Calculated properties

According to DFT-PBEsol, a single Cu adatom at an A step (with a square microfacet), with Al in every second site of its edge, of Cu(111) (remark: the same calculation in r2SCAN+rVV10 missed its lab check on barriers; the added element's arrangement is assumed) has an energy barrier for adatom hops across the upper terrace of 0.056 eV, a ledge diffusion barrier, hopping at the foot of the step of 0.387 eV, a step-down diffusion barrier via the hopping mechanism, relative to the upper-edge site of 0.442 eV, a saddle-point energy for hopping down the step relative to the terrace-diffusion saddle point of 0.333 eV, an energy barrier for an adatom at the upper step edge to descend by exchange with a step-edge atom of 0.269 eV and an excess energy of the exchange-descent transition state over the terrace-diffusion transition state of 0.160 eV.